Compound  Space group  Functional  K$_{0}$ [GPa]
AuIn$_{3}$As$_{2}$Te$_{2}$  P$\bar{4}$m2  r2SCAN  52
PdHf$_{8}$Sb$_{4}$Te$_{8}$  R$\bar{3}$m  r2SCAN  53
BaSc$_{6}$Ge$_{2}$N$_{4}$  P4/mmm  r2SCAN  85
HfW2Mo9N6  Imm2  r2SCAN  299